DFT results

r2SCAN+rVV10 predicts that hexagonal indium sulfide (In2S3) (P61, No. 169) has a mn* parallel to the (001) plane of 0.23 m0 and a c-axis electron effective mass of 0.25 m0.
HSE predicts that monoclinic O8SnSrV2 (C2/c, No. 15) has a calculated band-gap energy of 4.86 eV.
r²SCAN gives tetragonal AuLa2Rh3Sn4 (P-4m2, No. 115) a lanthanum 5d occupation number per atom of 2.0, an occupied La 5d band center relative to the Fermi level of -2.24 eV, a lanthanum 4f occupation number per atom of 0.2, an occupied La 4f band center relative to the Fermi level of -1.59 eV, a rhodium 4d occupation number per atom of 8.5 and an occupied Rh 4d band center relative to the Fermi level of -2.22 eV.
r2SCAN+rVV10 gives trigonal MoSeTe3W (P3m1, No. 156) a tungsten 5d occupation number per atom of 5.2, a band center ε_5d − E_VBM of occupied W states of -2.47 eV, a molybdenum 4d occupation number per atom of 5.3, a band center ε_4d − E_VBM of occupied Mo states of -2.82 eV, a tellurium 5s occupation number per atom of 1.8 and a band center ε_5s − E_VBM of occupied Te states of -11.42 eV.
r²SCAN predicts that cubic AgAuScZn (F-43m, No. 216) has an unscreened Drude ħω_p of 5.72 eV, a lowest bulk plasmon energy of 12.01 eV, a −ε1/ε2 at 633 nm of 1.1, an opaque-surface solar absorptance α_sol of 34 %, a daylight transmittance of a 10 nm film of 48 % and an average interband ε₂ between 800 and 2500 nm of 34.
r2SCAN with spin–orbit coupling predicts that monoclinic Co3MgSb3Ta2 (Cc, No. 9) has a r²SCAN energy gap with spin-orbit interaction of 1.13 eV.
r2SCAN+rVV10 gives CdNpBr6 (C2/m) an in-plane electron mass of 15 m0, an n-type DOS effective mass of 11 m0, an effective density of states at the conduction band edge at 300 K of 9.1e+20 per cm³, a ΔE to next CB (same spin) of 0.00 eV, a hole effective mass mh* of 9.1 m0 and an in-plane hole effective mass of 8.5 m0.
r²SCAN gives trigonal As2CsO8Pa (P-3m1, No. 164) an arsenic 4s occupation number per atom of 0.5, a band center ε_4s − E_VBM of occupied As states of -8.03 eV, an arsenic 4p occupation number per atom of 1.2, a band center ε_4p − E_VBM of occupied As states of -4.31 eV, an oxygen 2p occupation number per atom of 4.8 and a band center ε_2p − E_VBM of occupied O states of -2.13 eV.
r²SCAN predicts that NaCe4N5 (C2/m) has an unscreened plasma frequency of 1.07 eV, an RMS Fermi velocity of 0.87 ×10⁵ m/s, a resistivity–mean free path product (ρλ) of 44.5 ×10⁻¹⁶ Ω m², a minimum plasma frequency of 0.43 eV, a largest principal plasma frequency of 1.32 eV and a ρ0λ along the best axis of 29.2 ×10⁻¹⁶ Ω m².
r²SCAN predicts that monoclinic Nb2Ni7 (C2/m, No. 12) has an atomic volume of 11.9 Å3/atom.
r2SCAN+U+rVV10 predicts that cubic CdCl6Cs2Mn (Fm-3m, No. 225) has an average Bader charge of Cs of 0.87 e, an average Bader charge of Cd of 1.24 e, an average Bader charge of Mn of 1.47 e and an average Bader charge of Cl of -0.74 e.
Measurements on NbSe2 (P63/mmc) find a bulk modulus of 41 GPa. r2SCAN+rVV10 gives 3R-niobium diselenide a compression modulus of 45 GPa.